amorphous In-Ga-Zn oxide (In:Ga:Zn = 5:1:3), O atom (neighbours Ga at 1.84 Å (which has 4 O), Zn at 1.94 Å (4 O), Zn at 2.20 Å (5 O), Zn at 2.40 Å (5 O); 3.26 Å from the defect) at an O vacancy (charge +2; the missing O was bonded to 2 In and 2 Zn; nearest metals Zn at 2.4 Å, In at 2.6 Å, Zn at 2.6 Å, In at 2.7 Å and In at 3.3 Å) by HSE06 ΔSCF on r2SCAN geometries (remark: not checked against measurements; a learned potential made the glass; includes a lasting rearrangement of the glass; without the cell's charged background, about 0.2 eV higher per unit of positive charge) -> core-level O 1s binding-energy shift (relative to its element's mean in the defect-free film) -0.20 eV
amorphous In-Ga-Zn-O (In:Ga:Zn = 2:3:1), O atom (of a hydroxyl; neighbours Ga at 1.89 Å (which has 4 O), Ga at 2.11 Å (5 O); H at 0.971 Å; 0.97 Å from the defect) at interstitial H (charge +1; as a hydroxyl; nearest metals Ga at 2.4 Å, Ga at 2.5 Å, Ga at 3.2 Å, Ga at 3.2 Å and In at 3.5 Å) by r2SCAN ΔSCF (remark: a learned potential made the glass; includes a lasting rearrangement of the glass; without the cell's charged background, about 0.2 eV higher per unit of positive charge) -> core-level O 1s binding-energy shift (relative to its element's mean in the defect-free film) 1.82 eV
α-cristobalite SiO2(101) with 4.9 Q³ silanols/nm², O atom (in a molecule with no bond to the surface; bonded to H and Si; accepting 2 H bonds from O, donating an H bond to O) of intact adsorbed SiMe3(OH), adsorbate coverage of 0.61 per nm² by PBEsol ΔSCF on r2SCAN+rVV10 geometries (remark: not checked against measurements) -> core-level O 1s binding-energy shift (relative to O bonded to H and Si in gaseous SiMe3(OH)) -0.08 eV
amorphous Al2O3 with an amorphous ZrO2 overlayer, O atom (bonded to 1 H at 1.01 Å, 1 Al at 1.82 Å and 1 Zr at 2.41 Å; bonded to the added H; 1.0 Å into the amorphous Al2O3 from the interface) at interstitial H (charge +1; 1.8 Å into the amorphous Al2O3 from the interface) in a stack by HSE06 ΔSCF (remark: atoms' shifts narrowly missed their lab check; one small model of the interface) -> core-level O 1s binding-energy shift (relative to the same atom without the defect) 1.60 eV
hydroxyl-covered (0001) face of alpha-Al2O3 bearing 15.3 bridged OH groups per square nanometre, O atom (in C4H10AlO; bonded to C and Al; accepting an H bond from O) of the adsorbed product of the step O-H* + AlMe2(OiPr) → O-AlMe(OiPr)* + CH4, adsorbate coverage of 0.73 per nm² by HSE06 ΔSCF on r2SCAN+rVV10 geometries (remark: its lab check passed, but had no case like this; the product may have lower forms) -> core-level O 1s binding-energy shift (relative to the substrate's own line) 0.40 eV
In-Ga-O in the amorphous phase (In:Ga at. ratio 2:1), O atom (neighbours In at 2.08 Å (which has 5 O), In at 2.12 Å (5 O), In at 2.18 Å (5 O), In at 2.61 Å (6 O); 2.58 Å from the defect) at interstitial H (charge -1; as H on metal; nearest metals In at 1.9 Å, In at 1.9 Å, Ga at 2.3 Å, In at 3.2 Å and Ga at 3.3 Å) by LAK ΔSCF on r2SCAN geometries (remark: not checked against measurements; a learned potential made the glass; usually not the lowest form at this charge; without the cell's charged background, about 0.2 eV higher per unit of positive charge) -> core-level O 1s binding-energy shift (relative to its element's mean in the defect-free film) -0.31 eV
amorphous InGaZnO4 with an amorphous Al2O3 overlayer, O atom (bonded to 1 W at 1.82 Å, 1 Ga at 1.94 Å and 1 In at 2.40 Å; bonded to the added W; 2.5 Å into the amorphous InGaZnO4 from the interface) at W on Ga's site with added F (charge +2; at the interface) in a stack by HSE06 ΔSCF (remark: atoms' shifts narrowly missed their lab check; one small model of the interface; includes a wider rearrangement of the stack; atoms move off their sites) -> core-level O 1s binding-energy shift (relative to the mean line inside the amorphous InGaZnO4 without the defect) 1.94 eV
amorphous SiO2 with an amorphous HfO2 overlayer, O atom (bonded to 1 H at 0.97 Å and 3 Hf at 2.27 to 2.39 Å; bonded to the added H; 2.3 Å into the amorphous HfO2 from the interface) at an O vacancy with added 2 H (charge +4; 0.3 Å into the amorphous HfO2 from the interface) in a stack by PBEsol ΔSCF on HSE06 geometries (remark: atoms' shifts narrowly missed their lab check; one small model of the interface; includes a wider rearrangement of the stack; an unsure alignment; the passivant doesn't stay bonded at the defect) -> core-level O 1s binding-energy shift (relative to the mean line inside the amorphous HfO2 without the defect) 2.64 eV, initial-state part of the O 1s shift (relative to the mean line inside the amorphous HfO2 without the defect) 1.87 eV, final-state (screening) part of the O 1s shift (relative to the mean line inside the amorphous HfO2 without the defect) 0.77 eV
amorphous InGaZnO4 with an amorphous SiO2 overlayer, O atom (bonded to 1 Zn at 1.98 Å and 2 In at 2.01 to 2.03 Å; 3.0 Å from the defect's centre; 1.0 Å into the amorphous InGaZnO4 from the interface) at an O vacancy (charge 0; 2.2 Å into the amorphous InGaZnO4 from the interface) in a stack by HSE06 ΔSCF (remark: atoms' shifts narrowly missed their lab check; one small model of the interface) -> core-level O 1s binding-energy shift (relative to the mean line inside the amorphous InGaZnO4 without the defect) -0.07 eV
amorphous In-Ga-Zn-O (In:Ga:Zn = 3:1:1), O atom (neighbours Ga at 1.91 Å (which has 5 O), In at 2.07 Å (5 O), In at 2.15 Å (6 O)), pristine, quenched model 5 by HSE06 ΔSCF on r2SCAN geometries (remark: not checked against measurements; a learned potential made the glass) -> core-level O 1s binding-energy shift (relative to its element's mean in the defect-free film) -0.30 eV
amorphous Si3N4 with 4.3 F and 4.3 NH per nm², O atom (in O2; bonded to O, and to Si of the surface) of reacted O3 (split into O (on N) and O2 (on Si)), coverage 0.86 per nm² by HSE06 ΔSCF on r2SCAN+rVV10 geometries (remark: not checked against measurements; one small patch, and a learned potential made the glass; the surface is metastable, as it has a lower form; other products may be lower) -> core-level O 1s binding-energy shift (relative to O bonded to O in gaseous O3) -3.88 eV
dimerized Ge(100) (2×1) with a monolayer of H, one on each dimer atom, O atom (in HO3Ru; bonded to Ru, and to Ge of the surface) of reacted RuO4 (split into GeHO3Ru (with GeH from the slab, on Ge) and O (on Ge)), adsorbate coverage of 0.78 per nm² by HSE06 ΔSCF on r2SCAN+rVV10 geometries (remark: not checked against measurements; other products may be lower; less sure, as electrons probably drifted into a level that the hole pulls down) -> core-level O 1s binding-energy shift (relative to O bonded to Ru in gaseous RuO4) -5.53 eV
InGaZnO4 in the amorphous state, O atom (of a hydroxyl; neighbours In at 2.21 Å (which has 6 O), In at 2.22 Å (6 O), Ga at 2.23 Å (5 O); H at 0.965 Å; 0.96 Å from the defect) at interstitial H (charge +1; as a hydroxyl; nearest metals Ga at 2.6 Å, In at 2.7 Å, In at 2.7 Å, Ga at 3.0 Å and Zn at 3.4 Å) by r2SCAN ΔSCF (remark: a learned potential made the glass; includes a lasting rearrangement of the glass; without the cell's charged background, about 0.2 eV higher per unit of positive charge) -> core-level O 1s binding-energy shift (relative to its element's mean in the defect-free film) 1.10 eV
amorphous In-Zn oxide (In:Zn = 1:3), O atom (neighbours Zn at 1.95 Å (which has 4 O), In at 2.09 Å (5 O), In at 2.16 Å (6 O), In at 2.32 Å (6 O)), defect-free, quenched sample 7 by HSE06 ΔSCF on r2SCAN geometries (remark: not checked against measurements; a learned potential made the glass) -> core-level O 1s binding-energy shift (relative to its element's mean in the defect-free film) 0.23 eV
4H-SiC(0001)/Al2O3 interface structure, O atom (bonded to 4 Al at 1.77 to 2.14 Å; 2.0 Å from the defect's centre; 2.6 Å into the amorphous Al2O3 from the interface at the C face (000-1) of 4H-SiC) at an O vacancy (charge 0; 2.1 Å into the amorphous Al2O3 from the interface at the C face (000-1) of 4H-SiC) in a stack by HSE06 ΔSCF (remark: atoms' shifts narrowly missed their lab check; one small model of the interface) -> core-level O 1s binding-energy shift (relative to the mean line inside the amorphous Al2O3 without the defect) 0.01 eV
amorphous In-Ga-Zn oxide (In:Ga:Zn = 2:1:2), O atom (of a hydroxyl; neighbours Zn at 2.00 Å (which has 4 O), Zn at 2.05 Å (4 O), Zn at 2.06 Å (4 O); H at 0.980 Å; 0.98 Å from the defect) at interstitial H (charge -1; as a hydroxyl; nearest metals Zn at 2.3 Å, Zn at 2.4 Å, In at 2.4 Å, Zn at 2.5 Å and Ga at 3.3 Å) by r2SCAN ΔSCF (remark: a learned potential made the glass; it may ionize in a larger cell; metals trap two of the electrons, and in HSE06 such forms are almost never as stable as charge +1; without the cell's charged background, about 0.2 eV higher per unit of positive charge) -> core-level O 1s binding-energy shift (relative to its element's mean in the defect-free film) 1.57 eV
amorphous In-Ga-Zn-O (In:Ga:Zn = 1:4:1), O atom (neighbours Ga at 1.81 Å (which has 4 O), Zn at 1.88 Å (4 O), Zn at 2.05 Å (4 O); 2.63 Å from the defect) at an O vacancy (charge +2; the missing O was bonded to 2 In and 1 Ga; nearest metals In at 2.3 Å, Ga at 2.7 Å, In at 2.8 Å, Ga at 3.1 Å and Ga at 3.3 Å) by r2SCAN ΔSCF (remark: not checked against measurements; a learned potential made the glass; without the cell's charged background, about 0.2 eV higher per unit of positive charge) -> core-level O 1s binding-energy shift (relative to its element's mean in the defect-free film) -0.44 eV
amorphous In-Ga-Zn-O (In:Ga:Zn = 4:2:3), O atom (neighbours Ga at 1.83 Å (which has 4 O), Zn at 2.00 Å (4 O), In at 2.11 Å (5 O); 2.72 Å from the defect) at an O vacancy (charge 0; the missing O was bonded to 2 In and 2 Zn; nearest metals Zn at 1.8 Å, In at 1.9 Å, Zn at 2.1 Å, In at 2.4 Å and Ga at 3.4 Å) by r2SCAN ΔSCF (remark: not checked against measurements; a learned potential made the glass) -> core-level O 1s binding-energy shift (relative to its element's mean in the defect-free film) -0.34 eV
Ga2O3 in the amorphous state, O atom (neighbours Ga at 1.87 Å (which has 4 O), Ga at 1.90 Å (5 O), Ga at 1.96 Å (4 O); 2.37 Å from the defect) at interstitial H (charge -1; as H on metal; nearest metals Ga at 1.7 Å, Ga at 1.9 Å, Ga at 2.8 Å, Ga at 3.2 Å and Ga at 3.3 Å) by HSE06 ΔSCF on r2SCAN geometries (remark: not checked against measurements; a learned potential made the glass; usually not the lowest form at this charge; without the cell's charged background, about 0.2 eV higher per unit of positive charge) -> core-level O 1s binding-energy shift (relative to its element's mean in the defect-free film) -0.96 eV
α-quartz GeO2 in P3121, vacancy of Ge next to interstitial H, charge -3, atom: O with 1 Ge at 1.69 Å, 1.5 Å from the defect by PBEsol ΔSCF on r2SCAN geometries (remark: such values missed their lab check; an unsure alignment) -> core-level O 1s binding-energy shift (relative to the perfect crystal) -3.75 eV
monoclinic zirconia in P2_1/c, no. 14, vacancy–Y defect pair (VO–YZr), charge +1, on the O site with 3 Zr at 2.05 to 2.16 Å, atom: O with 2 Zr at 2.00 to 2.11 Å and 1 Y at 2.24 Å, 2.2 Å from the defect by r2SCAN ΔSCF (remark: such values missed their lab check) -> core-level O 1s binding-energy shift (relative to the same site in the perfect crystal) 0.20 eV, core-level O 1s binding-energy shift (relative to the mean over O's sites in the perfect crystal) -0.03 eV, initial-state part of the O 1s shift (relative to the same site in the perfect crystal) 0.19 eV, final-state (screening) part of the O 1s shift (relative to the same site in the perfect crystal) 0.01 eV
amorphous Ga-Zn oxide (Ga:Zn = 2:1), O atom (neighbours Ga at 1.83 Å (which has 4 O), Ga at 1.85 Å (5 O), Ga at 1.98 Å (4 O); 2.53 Å from the defect) at interstitial H (charge -1; as H on metal; nearest metals Ga at 1.6 Å, Ga at 2.5 Å, Zn at 2.6 Å, Ga at 2.9 Å and Ga at 3.1 Å) by LAK ΔSCF on r2SCAN geometries (remark: not checked against measurements; a learned potential made the glass; usually not the lowest form at this charge; without the cell's charged background, about 0.2 eV higher per unit of positive charge) -> core-level O 1s binding-energy shift (relative to its element's mean in the defect-free film) -0.15 eV
amorphous Al2O3 on amorphous In3GaZn2O8, O atom (bonded to 1 H at 0.96 Å, 1 Al at 1.91 Å and 1 In at 2.11 Å; bonded to the added H; 0.6 Å into the amorphous In3GaZn2O8 from the interface) at an In vacancy with added 2 H (charge -1; 2.0 Å into the amorphous In3GaZn2O8 from the interface) in a stack by PBEsol ΔSCF on HSE06 geometries (remark: atoms' shifts narrowly missed their lab check; one small model of the interface) -> core-level O 1s binding-energy shift (relative to the mean line inside the amorphous In3GaZn2O8 without the defect) 0.99 eV, initial-state part of the O 1s shift (relative to the mean line inside the amorphous In3GaZn2O8 without the defect) -0.30 eV, final-state (screening) part of the O 1s shift (relative to the mean line inside the amorphous In3GaZn2O8 without the defect) 1.29 eV
bare Si0.5Ge0.5(100), with buckled dimers (p(2×2)), O atom (bonded to H and C) of intact adsorbed HCOOH, coverage 0.82 per nm² by HSE06 ΔSCF on r2SCAN+rVV10 geometries (remark: not checked against measurements; one random arrangement of the alloy; less sure, as electrons probably drifted into a level that the hole pulls down) -> core-level O 1s binding-energy shift (relative to O bonded to H and C in gaseous HCOOH) -1.79 eV
SiO2/4H-SiC structure with polar interfaces, O atom (bonded to 1 Si at 1.59 Å and 1 Sb at 1.94 Å with an angle of 142°; bonded to the added Sb; 4.8 Å into the amorphous SiO2 from the interface at the Si face (0001) of 4H-SiC) at a Si dangling bond (backed by three O) with Sb in place of the Si (charge 0; 4.8 Å into the amorphous SiO2 from the interface at the Si face (0001) of 4H-SiC) in a stack by r2SCAN ΔSCF on HSE06 geometries (remark: atoms' shifts narrowly missed their lab check; one small model of the interface) -> core-level O 1s binding-energy shift (relative to the same atom without the defect) -0.96 eV
amorphous In-Ga-Zn oxide (In:Ga:Zn = 2:1:3), O atom (of a hydroxyl; neighbours Zn at 1.99 Å (which has 4 O), Zn at 2.02 Å (4 O), Zn at 2.02 Å (3 O); H at 1.001 Å; 1.0 Å from the defect) at interstitial H (charge -1; as a hydroxyl; nearest metals Zn at 2.1 Å, Zn at 2.3 Å, Zn at 2.4 Å, In at 2.5 Å and In at 2.7 Å) by HSE06 ΔSCF on r2SCAN geometries (remark: a learned potential made the glass; the structure isn't a minimum in HSE06; metals trap two of the electrons, and in HSE06 such forms are almost never as stable as charge +1; includes a lasting rearrangement of the glass; without the cell's charged background, about 0.2 eV higher per unit of positive charge) -> core-level O 1s binding-energy shift (relative to its element's mean in the defect-free film) 1.06 eV
amorphous In-Ga-Zn-O (In:Ga:Zn = 2:1:1), O atom (of those within 4 Å) whose 1s level changes most at an O vacancy holding one H (charge -1; with two electrons trapped on metals) by r2SCAN ΔSCF (remark: not checked against measurements; a learned potential made the glass; without the cell's charged background, about 0.2 eV higher per unit of positive charge; most sites may ionize in a larger cell; some sites aren't minima in HSE06; some sites include a lasting rearrangement of the glass; most sites are probably less stable than at charge +1) -> core-level O 1s binding-energy shift (relative to its element's mean in the defect-free film, mean over the 3 sites where it's bonded to 3 In and 1 Zn) -0.34 eV, core-level O 1s binding-energy shift (relative to its element's mean in the defect-free film, mean over the 5 sites where it's bonded to 1 In, 1 Ga and 1 Zn) -0.32 eV
amorphous In-Zn oxide (In:Zn = 1:1), O atom (of those within 4 Å) whose 1s level changes most at an O vacancy holding one H (charge -1; with two electrons trapped on metals) by HSE06 ΔSCF on r2SCAN geometries (remark: not checked against measurements; a learned potential made the glass; without the cell's charged background, about 0.2 eV higher per unit of positive charge; most sites may ionize in a larger cell; some sites aren't minima in HSE06; most sites are probably less stable than at charge +1) -> core-level O 1s binding-energy shift (relative to its element's mean in the defect-free film, mean over 18 sites) -0.37 eV, core-level O 1s binding-energy shift (relative to its element's mean in the defect-free film, lowest of 18 sites) -1.53 eV, core-level O 1s binding-energy shift (relative to its element's mean in the defect-free film, highest of 18 sites) 0.32 eV, core-level O 1s binding-energy shift (relative to its element's mean in the defect-free film, mean over the 8 sites where it's bonded to 2 In and 2 Zn) -0.36 eV, core-level O 1s binding-energy shift (relative to its element's mean in the defect-free film, mean over the 3 sites where it's bonded to 3 In and 1 Zn) -0.10 eV, core-level O 1s binding-energy shift (relative to its element's mean in the defect-free film, mean over the 4 sites where it's bonded to 1 In and 3 Zn) -0.56 eV
amorphous In-Ga-Zn-O (In:Ga:Zn = 3:1:2), O atom (neighbours Ga at 1.85 Å (which has 4 O), Zn at 1.96 Å (3 O), In at 2.06 Å (5 O), Zn at 2.43 Å (6 O); 2.9 Å from the defect) at an O vacancy holding two H (charge 0; as two H on metals; the missing O was bonded to 1 In and 2 Zn; nearest metals Zn at 2.0 Å, In at 2.0 Å, Zn at 2.3 Å, In at 3.2 Å and Ga at 3.5 Å) by HSE06 ΔSCF on r2SCAN geometries (remark: not checked against measurements; a learned potential made the glass) -> core-level O 1s binding-energy shift (relative to its element's mean in the defect-free film) 0.48 eV
Si(100)-(2×1) with one NH2 and one H coadsorbed on each dimer in a non-alternating arrangement along the row, O atom (in CO2; bonded to C, and to Si of the surface) of reacted CO2 (inserted into a surface Si-Si bond), adsorbate coverage of 0.85 per nm² by PBEsol ΔSCF on r2SCAN+rVV10 geometries (remark: not checked against measurements; other products may be lower) -> core-level O 1s binding-energy shift (relative to O bonded to C in gaseous CO2) -5.15 eV
film of Hf0.5Zr0.5O2 on SiO2-covered Si(001), O atom (bonded to 1 Si at 1.61 Å and 1 Zr at 1.98 Å with an angle of 145°; 4.9 Å from the defect's centre; 0.4 Å into the amorphous SiO2 from the SiO2/Hf0.5Zr0.5O2 interface nearest the channel's lower face) at interstitial H (charge -1; 2.2 Å into the amorphous SiO2 from the SiO2/Hf0.5Zr0.5O2 interface nearest the channel's lower face) in a stack by PBEsol ΔSCF on HSE06 geometries (remark: atoms' shifts narrowly missed their lab check; one small model of the interface) -> core-level O 1s binding-energy shift (relative to the mean line inside the amorphous SiO2 on the channel's upper face without the defect) -1.55 eV, initial-state part of the O 1s shift (relative to the mean line inside the amorphous SiO2 on the channel's upper face without the defect) -0.87 eV, final-state (screening) part of the O 1s shift (relative to the mean line inside the amorphous SiO2 on the channel's upper face without the defect) -0.68 eV
clean h-La2O3(0001) surface, O atom (bonded to H and C, and to La of the surface; donating an H bond to O) of intact adsorbed hexafluoroacetylacetone (enol), adsorbate coverage of 0.83 per nm² by PBEsol ΔSCF on r2SCAN+rVV10 geometries (remark: its lab check passed, but had no case like this; the substrate's O line converged slowly; a little less sure, as it converged slowly) -> core-level O 1s binding-energy shift (relative to the substrate's own line) 3.89 eV